Computed values

Q: What does r²SCAN+rVV10 give for an unsupported 8-cation-layer (011) slab cleaved from ferroelectric o-ZrO2 (Pca21) (polar axis c, with 3 H2O taken up on each face and 1 × (H⁺ taken off on the positive face and H⁺ added on the negative face) per 38 Å² cell) (remark: not checked against measurements)?
A: The mean bond length in cation layer 1 (counted from the polarization's positive face) is 2.124 Å, the mean bond length in cation layer 2 (counted from the polarization's positive face) is 2.160 Å, the mean bond length in cation layer 3 (counted from the polarization's positive face) is 2.148 Å, the mean bond length in cation layer 4 (counted from the polarization's positive face) is 2.148 Å, the mean bond length in cation layer 5 (counted from the polarization's positive face) is 2.148 Å and the mean bond length in cation layer 6 (counted from the polarization's positive face) is 2.148 Å.

Task: estimate the r²SCAN+rVV10 result for an unsupported 8-cation-layer (111) slab cleaved from ferroelectric o-HfO2 (Pca21) (polar axis c, with 4 H2O taken up on each face and 1 × (H⁺ taken off on the positive face and H⁺ added on the negative face) per 45 Å² cell) (remark: not checked against measurements).
Answer: mean bond length in cation layer 1 (counted from the polarization's positive face) 2.137 Å, mean bond length in cation layer 2 (counted from the polarization's positive face) 2.130 Å, mean bond length in cation layer 3 (counted from the polarization's positive face) 2.131 Å, mean bond length in cation layer 4 (counted from the polarization's positive face) 2.131 Å, mean bond length in cation layer 5 (counted from the polarization's positive face) 2.131 Å and mean bond length in cation layer 6 (counted from the polarization's positive face) 2.131 Å

Q: What does r²SCAN+rVV10 give for a free-standing (110) slab of tetragonal (P42/nmc) Hf0.5Zr0.5O2 with 6 cation layers (indexed on a 3.6 × 3.6 × 5.2 Å cell, Hf and Zr in alternate planes, with 2 × (O added as a peroxide) on each face per 26 Å² cell) (remark: not checked against measurements; it may have no barrier to the lower form; only metastable)?
A: The mean bond length in cation layer 1 (counted from the surface, mean of both faces) is 2.101 Å, the mean bond length in cation layer 2 (counted from the surface, mean of both faces) is 2.148 Å and the mean bond length in cation layer 3 (counted from the surface, mean of both faces) is 2.146 Å.